Calculated properties

fluorinated (001) surface of monoclinic HfO2 with 7.6 bridging F per nm², recoil ejection of Hf from the surface, kick 50° from the outward normal at a random open azimuth to the Hf atom, which has 4 Hf-O and 2 Hf-F bonds to the surface and lies 1.13 Å below the highest atom, 1.06 nm² cell at 0 K, one trajectory after a recoil of 36.23 eV, the departing fragment being the kicked atoms with any ligands that hung on them, less any that have broken away; r2SCAN molecular dynamics (remark: may be off, as the trajectory didn't conserve energy well); magnetic moment within the departing fragment's atomic spheres (at 13.06 fs) 0.00 μB; magnetic moment within the departing fragment's atomic spheres (at 25.58 fs) 0.00 μB; magnetic moment within the departing fragment's atomic spheres (at 39.04 fs) 0.00 μB; magnetic moment within the departing fragment's atomic spheres (at 53.55 fs) 0.00 μB; magnetic moment within the departing fragment's atomic spheres (at 71.32 fs) 0.00 μB; magnetic moment within the departing fragment's atomic spheres (at 92.56 fs) 0.00 μB
fluorinated α-Al2O3(0001), with 15.3 bridging F per nm², then modified (O replaced by 2 F: 0.7 per nm²), recoil ejection of AlF from the surface, simulated at 0 K in a 1.37 nm² cell, one trajectory: AlF (3 Al-F bonds to the surface, Al 1.63 Å below the highest atom) kicked as a whole along the outward normal with 17.78 eV, the departing fragment being the kicked atoms plus any ligands held on them, less any that have broken away; r2SCAN molecular dynamics; magnetic moment within the departing fragment's atomic spheres (at 6.27 fs) 0.00 μB; magnetic moment within the departing fragment's atomic spheres (at 12.79 fs) 0.00 μB; magnetic moment within the departing fragment's atomic spheres (at 20.15 fs) 0.00 μB; magnetic moment within the departing fragment's atomic spheres (at 29.85 fs) 0.00 μB; magnetic moment within the departing fragment's atomic spheres (at 43.74 fs) 0.37 μB; magnetic moment within the departing fragment's atomic spheres (at 59.68 fs) 0.36 μB
(10-10) surface of wurtzite ZnO, originally clean, then Cl-substituted (O replaced by 2 Cl, 0.7 per nm²), recoil ejection of ZnCl from the surface, single trajectory, E_recoil = 7.225 eV, ZnCl with its bridging ligands kicked collectively along the outward normal, 2 Zn–O + 1 Zn–Cl + 1 Cl–Zn bonds to the surface, Zn depth 1.71 Å below the top atom, cell area 1.34 nm², 0 K, leaving fragment = kicked atoms + ligands still attached − any lost; r2SCAN molecular dynamics (remark: may be off, as the trajectory didn't conserve energy well); magnetic moment within the departing fragment's atomic spheres (at 202.6 fs) 0.00 μB; magnetic moment within the departing fragment's atomic spheres (at 271.6 fs) 0.00 μB
reconstructed a-InGaZnO4 surface with OH, recoil ejection of In from the surface, kick along the outward normal to the In atom, which has 6 In-O bonds to the surface and lies 2.19 Å below the highest atom, 1.16 nm² cell at 0 K, one trajectory after a recoil of 10.3 eV, the departing fragment being the kicked atoms with any ligands that hung on them, less any that have broken away; r2SCAN molecular dynamics (remark: may be off, as the trajectory didn't conserve energy well; a learned potential made the glass); magnetic moment within the departing fragment's atomic spheres (at 181.18 fs) 0.00 μB; magnetic moment within the departing fragment's atomic spheres (at 238.18 fs) 0.00 μB; magnetic moment within the departing fragment's atomic spheres (at 289.18 fs) 0.00 μB
reconstructed amorphous Si3N4 with NH2 and NH, plus 6.9 HCl per nm², recoil ejection of SiCl2 from the surface, simulated at 0 K in a 1.16 nm² cell, one trajectory: SiCl2 (2 Si-N bonds to the surface, Si 4.09 Å below the highest atom) kicked as a whole along the outward normal with 28.07 eV, the departing fragment being the kicked atoms plus any ligands held on them, less any that have broken away; r2SCAN molecular dynamics (remark: a learned potential made the glass); magnetic moment within the departing fragment's atomic spheres (at 7.3 fs) 0.00 μB; magnetic moment within the departing fragment's atomic spheres (at 14.65 fs) 0.00 μB; magnetic moment within the departing fragment's atomic spheres (at 22.08 fs) 0.00 μB; magnetic moment within the departing fragment's atomic spheres (at 31.04 fs) 0.32 μB; magnetic moment within the departing fragment's atomic spheres (at 40.45 fs) 0.54 μB; magnetic moment within the departing fragment's atomic spheres (at 50.54 fs) 0.62 μB